Calculated properties

Compound; Symmetry; Method; Result
AlCuO₆Ti₂; R3; DFT-PBE; "isotropic shear modulus μ (Hill approximation) 74.82 GPa; VRH-averaged elastic modulus E 197.9 GPa; C11 326.1 GPa; C12 170.8 GPa; C13 105.2 GPa; C33 280.8 GPa"
zinc-blende SiGe; F-43m; DFT-PBE; "isotropic shear modulus μ (Hill approximation) 56.19 GPa; VRH-averaged elastic modulus E 134.3 GPa; C11 130.5 GPa; C12 45.08 GPa; C44 67.49 GPa; Poisson's ratio (Hill) 0.196"